{"formula": "single Co adatom on monolayer h-BN", "xc": "transition-state theory on r2SCAN+rVV10", "remark": "this method missed its lab check on barriers", "rate per path of hopping in the easiest direction (25 °C) [s⁻¹]": 2.1e+10, "rate per path of hopping in the easiest direction (100 °C) [s⁻¹]": 6e+10}
{"formula": "single cobalt adatom on cobalt (0001) with a quarter-monolayer carbon coverage", "xc": "transition-state theory on RPBE", "remark": "not checked against measurements; the added element's arrangement is assumed", "rate per path of hopping in the easiest direction (25 °C) [s⁻¹]": 0.023, "rate per path of hopping in the easiest direction (100 °C) [s⁻¹]": 20, "rate per path of hopping in the easiest direction (250 °C) [s⁻¹]": 44000, "rate per path of hopping in the easiest direction (400 °C) [s⁻¹]": 3.2e+06}
{"formula": "single tin adatom on a bare TiN(100) surface", "xc": "transition-state theory on r2SCAN+rVV10", "remark": "this method missed its lab check on barriers; the program warned about an electronic state", "rate per path of hopping in the easiest direction (25 °C) [s⁻¹]": 0.082, "rate per path of hopping in the easiest direction (100 °C) [s⁻¹]": 38, "rate per path of hopping in the easiest direction (250 °C) [s⁻¹]": 42000, "rate per path of hopping in the easiest direction (400 °C) [s⁻¹]": 2.1e+06}
{"formula": "single copper adatom on copper (100) with silicon on a quarter of the top-layer lattice sites", "xc": "transition-state theory on RPBE with r2SCAN+rVV10's prefactor", "remark": "not checked against measurements; the added element's arrangement is assumed", "rate per path of hopping in the easiest direction (25 °C) [s⁻¹]": 1.1, "rate per path of hopping in the easiest direction (100 °C) [s⁻¹]": 380, "rate per path of hopping in the easiest direction (250 °C) [s⁻¹]": 290000, "rate per path of hopping in the easiest direction (400 °C) [s⁻¹]": 1.2e+07}
{"formula": "isolated Ag adatom on clean β-Mo2N(001)", "xc": "transition-state theory on rev-vdW-DF2", "remark": "the same calculation in r2SCAN+rVV10 missed its lab check on barriers", "rate per path of hopping in the easiest direction (25 °C) [s⁻¹]": 0.19, "rate per path of hopping in the easiest direction (100 °C) [s⁻¹]": 96, "rate per path of hopping in the easiest direction (250 °C) [s⁻¹]": 120000, "rate per path of hopping in the easiest direction (400 °C) [s⁻¹]": 6.2e+06}
{"formula": "a single Ti adatom on Ti(0001)", "xc": "transition-state theory on RPBE with PBEsol's prefactor", "remark": "the same calculation in r2SCAN+rVV10 missed its lab check on barriers", "rate per path of hopping in the easiest direction (25 °C) [s⁻¹]": 5.2e+10}
{"formula": "single rhodium adatom on the bare NiSi(010) surface indexed in the Pnma setting with b as the smallest lattice parameter", "xc": "transition-state theory on rev-vdW-DF2 with r2SCAN+rVV10's prefactor", "remark": "the same calculation in r2SCAN+rVV10 missed its lab check on barriers; probably depends on the cell's size; the thin slab distorts; the surface is metastable, as it has a lower form", "rate per path of hopping in the easiest direction (25 °C) [s⁻¹]": 1e-08, "rate per path of hopping in the easiest direction (100 °C) [s⁻¹]": 0.00015, "rate per path of hopping in the easiest direction (250 °C) [s⁻¹]": 7.8, "rate per path of hopping in the easiest direction (400 °C) [s⁻¹]": 3300}
{"formula": "single Pd adatom on a pseudomorphic Pd overlayer one atomic layer thick on Mo(110)", "xc": "transition-state theory on RPBE with r2SCAN+rVV10's prefactor", "remark": "not checked against measurements; the added element's arrangement is assumed", "rate per path of hopping in the easiest direction (25 °C) [s⁻¹]": 6.6e+07, "rate per path of hopping in the easiest direction (100 °C) [s⁻¹]": 5.2e+08, "rate per path of hopping in the easiest direction (250 °C) [s⁻¹]": 5.5e+09, "rate per path of hopping in the easiest direction (400 °C) [s⁻¹]": 2e+10}
{"formula": "isolated O adatom on W(110)", "xc": "transition-state theory on RPBE with r2SCAN+rVV10's prefactor", "remark": "the same calculation in r2SCAN+rVV10 missed its lab check on barriers", "rate per path of hopping in the easiest direction (25 °C) [s⁻¹]": 300000, "rate per path of hopping in the easiest direction (100 °C) [s⁻¹]": 9.3e+06, "rate per path of hopping in the easiest direction (250 °C) [s⁻¹]": 4.6e+08, "rate per path of hopping in the easiest direction (400 °C) [s⁻¹]": 4e+09}
{"formula": "single Ru adatom on a pseudomorphic Pd bilayer on Ru(0001)", "xc": "transition-state theory on PBEsol with r2SCAN+rVV10's prefactor", "remark": "not checked against measurements; the added element's arrangement is assumed; only a scale, as the barrier is under 3 kT", "rate per path of hopping in the easiest direction (250 °C) [s⁻¹]": 2.6e+11, "rate per path of hopping in the easiest direction (400 °C) [s⁻¹]": 4.1e+11}
{"formula": "isolated Co adatom on Al(111)", "xc": "transition-state theory on PBEsol with r2SCAN+rVV10's prefactor", "remark": "the same calculation in r2SCAN+rVV10 missed its lab check on barriers; functionals disagree on its spin", "rate per path of hopping in the easiest direction (25 °C) [s⁻¹]": 1.2e+09, "rate per path of hopping in the easiest direction (100 °C) [s⁻¹]": 5.9e+09, "rate per path of hopping in the easiest direction (250 °C) [s⁻¹]": 3.7e+10, "rate per path of hopping in the easiest direction (400 °C) [s⁻¹]": 1e+11}
{"formula": "lone S atom on otherwise adsorbate-free θ-TaN(0001) with Ta as the outermost layer", "xc": "transition-state theory on r2SCAN+rVV10 with rev-vdW-DF2's prefactor", "remark": "this method missed its lab check on barriers; the slab's magnetism may be an artefact", "rate per path of hopping in the easiest direction (25 °C) [s⁻¹]": 6.1, "rate per path of hopping in the easiest direction (100 °C) [s⁻¹]": 1500, "rate per path of hopping in the easiest direction (250 °C) [s⁻¹]": 800000, "rate per path of hopping in the easiest direction (400 °C) [s⁻¹]": 2.6e+07}
{"formula": "isolated Cu adatom on Pd(100)", "xc": "transition-state theory on PBEsol", "remark": "the same calculation in r2SCAN+rVV10 missed its lab check on barriers", "rate per path of hopping in the easiest direction (25 °C) [s⁻¹]": 0.38, "rate per path of hopping in the easiest direction (100 °C) [s⁻¹]": 160, "rate per path of hopping in the easiest direction (250 °C) [s⁻¹]": 150000, "rate per path of hopping in the easiest direction (400 °C) [s⁻¹]": 6.7e+06}
{"formula": "single Rh adatom on Rh(111) with the in-plane lattice compressed by 3% in both directions", "xc": "transition-state theory on r2SCAN+rVV10 with PBEsol's prefactor", "remark": "not checked against measurements; the program warned about an electronic state; the slab's magnetism may be an artefact; only a scale, as the barrier is under 3 kT", "rate per path of hopping in the easiest direction (250 °C) [s⁻¹]": 1.1e+11, "rate per path of hopping in the easiest direction (400 °C) [s⁻¹]": 2.1e+11}
{"formula": "single adatom of Ru on Ta(110) with one quarter of its top-layer sites taken by Zn", "xc": "transition-state theory on RPBE with r2SCAN+rVV10's prefactor", "remark": "not checked against measurements; the added element's arrangement is assumed", "rate per path of hopping in the easiest direction (25 °C) [s⁻¹]": 7.4e-07, "rate per path of hopping in the easiest direction (100 °C) [s⁻¹]": 0.0042, "rate per path of hopping in the easiest direction (250 °C) [s⁻¹]": 78, "rate per path of hopping in the easiest direction (400 °C) [s⁻¹]": 18000}
{"formula": "single Au atom adsorbed on graphene", "xc": "transition-state theory on rev-vdW-DF2 with r2SCAN+rVV10's prefactor", "remark": "the same calculation in r2SCAN+rVV10 missed its lab check on barriers; only a scale, as the barrier is under 3 kT", "rate per path of hopping in the easiest direction (25 °C) [s⁻¹]": 1.7e+11, "rate per path of hopping in the easiest direction (100 °C) [s⁻¹]": 2.1e+11, "rate per path of hopping in the easiest direction (250 °C) [s⁻¹]": 2.9e+11, "rate per path of hopping in the easiest direction (400 °C) [s⁻¹]": 3.4e+11}
{"formula": "isolated Ru adatom on Ir(100)", "xc": "transition-state theory on RPBE with r2SCAN+rVV10's prefactor", "remark": "the same calculation in r2SCAN+rVV10 missed its lab check on barriers", "rate per path of hopping in the easiest direction (25 °C) [s⁻¹]": 8.3e-06, "rate per path of hopping in the easiest direction (100 °C) [s⁻¹]": 0.028, "rate per path of hopping in the easiest direction (250 °C) [s⁻¹]": 300, "rate per path of hopping in the easiest direction (400 °C) [s⁻¹]": 50000}
{"formula": "single Pt adatom on Pt(111) with the in-plane lattice compressed by 1.5% in both directions", "xc": "transition-state theory on r2SCAN+rVV10", "remark": "not checked against measurements; the program warned about an electronic state", "rate per path of hopping in the easiest direction (25 °C) [s⁻¹]": 3.4e+06, "rate per path of hopping in the easiest direction (100 °C) [s⁻¹]": 5e+07, "rate per path of hopping in the easiest direction (250 °C) [s⁻¹]": 1.1e+09, "rate per path of hopping in the easiest direction (400 °C) [s⁻¹]": 5.7e+09}
{"formula": "isolated Ru adatom on Au(111)", "xc": "transition-state theory on PBEsol with r2SCAN+rVV10's prefactor", "remark": "the same calculation in r2SCAN+rVV10 missed its lab check on barriers", "rate per path of hopping in the easiest direction (25 °C) [s⁻¹]": 5.2e+10, "rate per path of hopping in the easiest direction (100 °C) [s⁻¹]": 1.1e+11}
{"formula": "a single Rh adatom on bare WC(0001), ending in W", "xc": "transition-state theory on rev-vdW-DF2 with r2SCAN+rVV10's prefactor", "remark": "the same calculation in r2SCAN+rVV10 missed its lab check on barriers", "rate per path of hopping in the easiest direction (25 °C) [s⁻¹]": 16, "rate per path of hopping in the easiest direction (100 °C) [s⁻¹]": 3100, "rate per path of hopping in the easiest direction (250 °C) [s⁻¹]": 1.3e+06, "rate per path of hopping in the easiest direction (400 °C) [s⁻¹]": 3.8e+07}
{"formula": "isolated Ru adatom on F-covered Si(111) (F bound 1:1 to the top-layer Si atoms)", "xc": "transition-state theory on PBEsol", "remark": "the same calculation in r2SCAN+rVV10 missed its lab check on barriers; it lies within the top layers, so is no ordinary adatom; an idealized termination; the prefactor is assumed, and may be tenfold off", "rate per path of hopping in the easiest direction (25 °C) [s⁻¹]": 6.1e-23, "rate per path of hopping in the easiest direction (100 °C) [s⁻¹]": 8.3e-16, "rate per path of hopping in the easiest direction (250 °C) [s⁻¹]": 1.2e-07, "rate per path of hopping in the easiest direction (400 °C) [s⁻¹]": 0.0044}
{"formula": "single Cu adatom on bare α-quartz SiO2(0001), closed by siloxane bridges", "xc": "transition-state theory on rev-vdW-DF2", "remark": "the same calculation in r2SCAN+rVV10 missed its lab check on barriers; the search for paths was incomplete; the prefactor is assumed, and may be tenfold off; only a scale, as the barrier is under 3 kT", "rate per path of hopping in the easiest direction (25 °C) [s⁻¹]": 2.3e+12, "rate per path of hopping in the easiest direction (100 °C) [s⁻¹]": 3.5e+12, "rate per path of hopping in the easiest direction (250 °C) [s⁻¹]": 6.1e+12, "rate per path of hopping in the easiest direction (400 °C) [s⁻¹]": 9e+12}
{"formula": "single iridium adatom on the clean (001) face of tetragonal W2N isostructural with β-Mo2N", "xc": "transition-state theory on r2SCAN+rVV10 with rev-vdW-DF2's prefactor", "remark": "this method missed its lab check on barriers; the adatom is metastable, as it's lower once it enters or rearranges the surface; the slab's magnetism may be an artefact; the surface is metastable, as it has a lower form", "rate per path of hopping in the easiest direction (25 °C) [s⁻¹]": 2.5e-13, "rate per path of hopping in the easiest direction (100 °C) [s⁻¹]": 2.3e-08, "rate per path of hopping in the easiest direction (250 °C) [s⁻¹]": 0.011, "rate per path of hopping in the easiest direction (400 °C) [s⁻¹]": 15}